Calculated properties

Formula & Space group & Functional & Result & expt. \\
\hline
monoclinic MgTi$_2$O$_2$(PO$_4$)$_2$ & P2$_1$/c, monoclinic & r2SCAN+rVV10 & magnetic moment per atom 0.00 μB/atom & - \\
trigonal WSeS & P$\bar{3}$m1, trigonal & a calculation of masses (PBEsol's bands fitted to HSE06's, with spin-orbit coupling) & electron Fermi-surface complexity factor calculated with the HSE06 hybrid functional 5.7; density of states effective mass for electrons m$_{de}$ with the HSE06 hybrid functional 1.74 m_0; HSE06 electron effective mass along the lightest direction 0.54 m_0; HSE06 conduction-band effective mass in the heavy-mass direction 0.57 m_0; HSE06 minimum direct CB1–CB2 splitting near the CBM 0.70 eV; assured electron complexity factor (HSE06) 5.7 & - \\
monoclinic Pt(CN)$_2$ & Cm, monoclinic & r2SCAN & mass density 4.33 g/cm^3; energy above the convex hull of competing phases 221 meV/atom; crystal binding energy relative to isolated atoms 5.88 eV atom⁻¹ & - \\
NbO2 & Pbcn & PBEsol & formation energy -2.56 eV atom⁻¹ & NbO2 (I41/a): formation enthalpy -799 kJ/mol (298 K) \\
orthorhombic RhZn$_2$ & Cmcm, orthorhombic & r2SCAN & mass density 9.62 g/cm^3; energy above the convex hull of competing phases -4 meV/atom; crystal binding energy relative to isolated atoms 3.22 eV atom⁻¹; N(E$_F$) 0.21 per eV per atom & - \\
hexagonal Li$_2$Rh$_3$AgBi$_3$ & P6$_3$/mcm, hexagonal & r2SCAN+rVV10 & V/N 17.9 Å^3/atom & - \\
Ba2Pd4Sb2Te & P-3m1 & r2SCAN & width of the energy window where the principal components of Re ε differ in sign 0.44 eV; metric chroma (C*) 11; CIE L* 67; CIELAB red–green component 7; color coordinate b* 8; lowest plasma energy E$_p$ over electric-field directions 0.36 eV & - \\
NdPtAsO & P4/nmm & r2SCAN+rVV10 & formation energy -1.97 eV atom⁻¹ & - \\